When the fluorine-on-oxygen substitutional defect in amorphous indium-gallium-zinc oxide (In:Ga:Zn molar ratio of 2:1:3) (at an O site originally bonded to Zn at 1.85 Å, Zn at 2.10 Å, In at 2.15 Å) is calculated with HSE06 (relaxed in HSE06) (remark: a learned potential made the glass; not checked against measurements; one site in one model), the reaction energy of filling the O vacancy (negative if favourable) (from ½F2, charge 0 when empty and +1 when filled, Fermi level at the conduction band minimum) is -4.42 eV and the reaction energy of filling the O vacancy (negative if favourable) (from ½F2, charge +2 when empty and +1 when filled, Fermi level at the conduction band minimum) is -4.31 eV.
We ran PBEsol ΔSCF on r2SCAN+rVV10 geometries on a surface Ir atom (bonded to 9 Ir, and to Cl and Al of the adsorbate; 0.1 Å above the adsorbate-free surface's top heavy atom) beside intact adsorbed AlMeCl2 on pristine Ir(111) (coverage 0.98 per nm²) (remark: its lab check passed, but had no case like this) and found that its core-level Ir 4f7/2 binding energy (from the Fermi level, calibrated to one measured line) is 60.58 eV and its core-level Ir 4f7/2 binding-energy shift (relative to the substrate's own line) is -0.23 eV.
We ran harmonic transition-state theory on r2SCAN+rVV10//rev-vdW-DF2 on MoO(OH)(ads) → MoO(ads) + OH(ads) on Si-terminated t-MoSi2(112) (remark: the same calculation in rev-vdW-DF2 missed its lab check on barriers) and found that its log10 of the forward rate constant in s⁻¹ (200 °C) is 2.1, its log10 of the forward rate constant in s⁻¹ (300 °C) is 3.8, its log10 of the forward rate constant in s⁻¹ (400 °C) is 5.0 and its log10 of the backward rate constant in s⁻¹ (300 °C, per site at unit coverages) is 1.3.
We ran r2SCAN on r2SCAN+rVV10 geometries on a surface Si atom (bonded to 3 Si, and to O of the adsorbate; level with the adsorbate-free surface's top heavy atom) beside reacted hexafluoroacetylacetone (enol) (turned into C5H3F6O2 (with H from the slab, on Si)) on hydrogen-passivated Si(111) surface with one H per outermost Si atom (coverage 0.87 per nm²) (remark: other products may be lower) and found that its Bader charge of Si (ground state) is 0.77 e and its Bader charge of Si (with the core hole, counting its charge) is -0.36 e.
When the etch step *NbF3 + *F → NbF4(g) (the Nb is an adatom, and takes F from the terrace) on Nb(110) with 0.8 F/nm² on the terrace (1.23 nm² cell) is calculated with RPBE//r2SCAN+rVV10 (remark: not checked against measurements; a higher saddle may lie on the way), the activation barrier is 0.44 eV and the reverse barrier (from the adsorbed products) is 0.01 eV.
We ran DFT-PBEsol on interstitial Li in zinc-blende InP in F-43m (charge +1) and found that its distance from Li to P (the 4 nearest P) is 2.55 Å, its stretching force constant between Li and P (the 4 nearest P) is 1.1 eV/Å², its distance from Li to In (the 6 nearest In) is 3.04 Å and its stretching force constant between Li and In (the 6 nearest In) is 0.9 eV/Å².
When CrB-type HfAl is calculated with PBEsol + Boltzmann transport (remark: the same calculation in r2SCAN missed its lab check), the electron mean free path at 295 K, as ρλ over the phonon-limited resistivity (along a) is 4.31 nm, the electron mean free path at 295 K, as ρλ over the phonon-limited resistivity (along b) is 4.36 nm, the electron mean free path at 295 K, as ρλ over the phonon-limited resistivity (along c) is 5.08 nm, the current-weighted electron mean free path at 295 K (along a) is 4.98 nm, the current-weighted electron mean free path at 295 K (along b) is 4.46 nm and the current-weighted electron mean free path at 295 K (along c) is 5.46 nm.
When the aqueous conversion of [In(C3H11N2)(OH)(H2O)4]³⁺ (octahedral, singlet, ligand bound by 1 amine N, protonated at amine N) to [In(C3H10N2)(H2O)4]³⁺ (octahedral, singlet, ligand bound by 2 amine N) (balanced by liquid water; ligand, in any protonation state: 1,3-diaminopropane) is calculated with LC-ωPBE-D3(BJ)/SMD//B3LYP-D4 with no outer waters (remark: not checked against measurements), the standard Gibbs energy change at 25 °C is -16.1 kJ/mol.
We ran r2SCAN-D4//ωB97X-D3(BJ) on AlH(CH3)2 + SiHCl3 → Al(SiCl3)(CH3)2 + H2 (silylation, gas phase) (remark: not checked against measurements) and found that its activation enthalpy at 298 K (from separated reactants, singlet path) is 67.1 kJ/mol.
When N on a lattice site in diamond (C) (charge -1, no free-carrier scattering, 1e20 defects/cm³) is calculated with PBEsol (partly with r2SCAN force constants) + T-matrix and Boltzmann transport (remark: the same calculation in r2SCAN missed its lab check on dopants that give free carriers; from a small supercell, whose images affect the defect strongly), the reduction of the lattice thermal conductivity at 300 K is 59 % and the added thermal resistivity at 300 K is 0.63 m K/kW.
When the gas-phase reaction CoCp(CO)(CNMe) → CoCp(CNMe) + CO (CNMe: methyl isocyanide) is calculated with ωB97M-V//PBE0-D3(BJ) (remark: this method missed its lab check; unsure, as CCSD(T) disagrees), the bond dissociation enthalpy at 298 K is 105.8 kJ/mol, the Gibbs energy of reaction at 298 K and 1 bar is 58 kJ/mol, the Gibbs energy of reaction at 500 K and 1 bar is 25 kJ/mol and the Gibbs energy of reaction at 700 K and 1 bar is -8 kJ/mol.
When an O atom (bonded to 1 In and 2 Ga; 3.74 Å from the defect) at an O vacancy (charge +2; the missing O was bonded to 4 In; nearest metals In at 2.1 Å, In at 2.2 Å, In at 2.5 Å, In at 2.7 Å and Ga at 3.7 Å) in non-crystalline In-Ga oxide of metal composition In:Ga = 1:1 is calculated with HSE06 on r2SCAN geometries (remark: such values missed their lab check; a learned potential made the glass), the quadrupole coupling C_Q of ¹⁷O is 4.68 MHz.
When SiH2N(CH3)2* → SiHN(CH3)2* + H* on C49 TiSi2(021) (Si-terminated, a < c < b setting) is calculated with harmonic transition-state theory on optB88-vdW//rev-vdW-DF2 (remark: the same calculation in rev-vdW-DF2 missed its lab check on barriers), the log10 of the forward rate constant in s⁻¹ (200 °C) is 10.2, the log10 of the forward rate constant in s⁻¹ (300 °C) is 10.7, the log10 of the forward rate constant in s⁻¹ (400 °C) is 11.1 and the log10 of the backward rate constant in s⁻¹ (300 °C, per site at unit coverages) is 6.9.
We ran optB88-vdW//rev-vdW-DF2 on Si2H6 adsorption on Ni-terminated δ-Ni2Si(100), axes ordered b < a < c (remark: the same calculation in rev-vdW-DF2 missed its lab check on binding energies) and found that its harmonic free energy of adsorption at 10 Pa (200 °C) is -1.42 eV, its harmonic free energy of adsorption at 10 Pa (300 °C) is -1.14 eV and its harmonic free energy of adsorption at 10 Pa (400 °C) is -0.86 eV.
When an O atom (bonded to Ru, and to Zn of the surface) of intact adsorbed RuO4 on clean a-InGaZnO4 slab (coverage 0.86 per nm²) is calculated with r2SCAN ΔSCF on r2SCAN+rVV10 geometries (remark: its lab check passed, but had no case like this; one small patch, and a learned potential made the glass), the initial-state part of the O 1s shift (relative to the substrate's own line) is 2.09 eV.
We ran r2SCAN+rVV10 on the tetragonal P42/nmc phase of ZrO2 with Gd (6.25% of cation sites) and Ga (6.25% of cation sites), charge-balanced by vacancies on 3.12% of the O sublattice (stress-free, one quasi-random Zr28Gd2Ga2O62 cell) and found that its mean Born effective charge of Gd is 4.05 e, its mean Born effective charge of Zr is 5.36 e, its mean Born effective charge of Ga is 3.27 e and its mean Born effective charge of O is -2.66 e.
When V_O in amorphous In-Zn-O (In:Zn = 1:5 at. ratio) (mean over O sites bonded to 1 In + 3 Zn) is calculated with DFT-r2SCAN (remark: a learned potential made the glass; not checked against measurements), the energy relative to the average O site (charge +2) is 0.09 eV.
When Co adatom on freestanding perfect graphene, biaxially stretched by 2% is calculated with RPBE on r2SCAN+rVV10 geometries (remark: not checked against measurements; assumes that the spin changes freely), the barrier to pass through the sheet from where it lands is 6.75 eV.
We ran LAK on r2SCAN geometries on a Zn atom (bonded to 4 O; 2.89 Å from the defect) at interstitial H (charge -1; as a hydroxyl; nearest metals Zn at 2.3 Å, Zn at 2.4 Å, Ga at 2.4 Å, Zn at 2.7 Å and Zn at 2.9 Å) in amorphous In-Ga-Zn oxide (In:Ga:Zn = 1:3:6) (remark: such values missed their lab check; a learned potential made the glass; metals trap two of the electrons, and in HSE06 such forms are almost never as stable as charge +1) and found that its quadrupole coupling C_Q of ⁶⁷Zn is 17.7 MHz.
We ran HSE06 at r2SCAN's lattice on a vacancy on the N sublattice complexed with B at the Si position in beta-Si3N4 in P6_3/m, #176 (charge +2, Cs symmetry) and found that its mean distance from B to 3 N neighbours (for the defect's B) is 1.487 Å.
When an interstitial O atom complexed with P on a lattice site in diamond-cubic Ge in Fd-3m, #227 (at the measured lattice, charge +1, atom: Ge with 1 O at 1.84 Å and 3 Ge at 2.42 to 2.43 Å, 1.8 Å from the defect) is calculated with r2SCAN ΔSCF (remark: such values missed their lab check; one k-point can split like atoms by about 0.3 eV), the initial-state part of the Ge 2p shift (relative to the perfect crystal) is 0.52 eV and the final-state (screening) part of the Ge 2p shift (relative to the perfect crystal) is 0.24 eV.
We ran scalar-relativistic ωB97M-V on an isolated pair of neutral Se and Br atoms (lowest electronic state found, head-on collision, by centre-of-mass energy) (remark: not checked against measurements) and found that its distance of closest approach (at 1 eV) is 1.815 Å, its distance of closest approach (at 3 eV) is 1.734 Å, its distance of closest approach (at 10 eV) is 1.575 Å, its distance of closest approach (at 30 eV) is 1.365 Å, its distance of closest approach (at 100 eV) is 1.089 Å and its distance of closest approach (at 300 eV) is 0.834 Å.
When the reaction NiCp(NO)(g) + SiH2Cl2(g) → NiSi(s) + 2/3 CpH(g) + 1/3 C2H2(g) + CO(g) + 1/6 H2(g) + 1/2 N2(g) + 2 HCl(g) is calculated with ωB97M(2) with measured sublimation enthalpies and rev-vdW-DF2's formation energy of the solid (remark: the same calculation in ωB97M-V missed its lab check), the reaction enthalpy at 298 K is -0.09 eV.
When the reaction CH3CHCHC* → CH2CHCHC* + H* on Ru/Si-terminated CsCl-type RuSi(110) is calculated with optB88-vdW//rev-vdW-DF2 (remark: not checked against measurements), the reaction energy (each species adsorbed separately) is 0.45 eV.
We ran HSE06 on r2SCAN+rVV10 geometries on Sc-doped wurtzite AlN with Sc on 16.7% of cation sites ((0001) film at +1% biaxial strain, one quasi-random Al40Sc8N48 cell) (remark: this method missed its lab check) and found that its computed band gap (counting any defect levels) is 5.0 eV.
We ran DFT-r2SCAN on CaF2 in Fm-3m, #225 (fluorite-type structure, in shear on (001) along [110], other stresses relaxed) (remark: not checked against measurements; in r2SCAN an instability sets in before the peak) and found that its engineering shear strain at the peak stress is 26.1 %.
We ran r2SCAN+rVV10 on the reaction O-SiMe3* + OH → O-SiMe2(OH)* + Me (ligand's substitution by a radical; following O-H* + SiMe3(NMe2) → O-SiMe3* + HNMe2; the grafted Si is bonded to one O of the surface) on α-cristobalite SiO2(101) with 4.9 single silanols per nm² (1.63 nm² cell) (remark: other bonds change too) and found that its zero-point correction to the activation barrier (from an intermediate) is 0.09 eV, its zero-point correction to the transition-state energy (relative to the separated reactants) is 0.09 eV and its zero-point correction to the reaction energy (from the separated reactants to the separated products) is -0.02 eV.
We ran DFT-r2SCAN on antipolar orthorhombic (Pbca) ZrO2 with Ba on 3.12% of the cation sites and compensating vacancies on 1.56% of the O sites (clamped to the polar phase's (001) plane at +1% biaxial strain, in its own lowest orientation, one quasi-random Zr31BaO63 cell) (remark: not checked against measurements) and found that its shortest edge of the pseudocubic cell is 5.024 Å, its middle edge of the pseudocubic cell is 5.125 Å and its longest edge of the pseudocubic cell is 5.361 Å.
When an isolated Na⁰–Mn⁰ atom pair (lowest electronic state found, relative to the separate atoms) is calculated with scalar-relativistic PBE0 (remark: not checked against measurements), the interaction energy (2.8 Å apart) is -0.117 eV.
We ran r2SCAN+rVV10 on an adsorbed Cl adatom on a free-standing single puckered layer of GeS (remark: such values missed their lab check) and found that its transition level above valence band (+1/-1) is 0.76 eV, its transition level below conduction band (+1/-1) is 1.22 eV and its transition level relative to the vacuum level (+1/-1) is -4.57 eV.
We ran r2SCAN+rVV10//rev-vdW-DF2 on the dissociation of adsorbed CH3CNHCH3 into adsorbed CH3CNHCH2 and H on Ru(0001) (remark: the same calculation in rev-vdW-DF2 missed its lab check) and found that its activation barrier from the adsorbed reactant is 0.77 eV.
When N on C's site next to a vacancy of C in 4H-SiC in P63mc (in its lowest form at each charge) is calculated with DD-r2SCAN (remark: not checked against measurements), the transition level above valence band (0/-1) is 2.32 eV, the pressure coefficient of the transition level's height above the valence band (0/-1) is 7 meV/GPa and the pressure coefficient of the transition level's depth below the conduction band (0/-1) is -4 meV/GPa.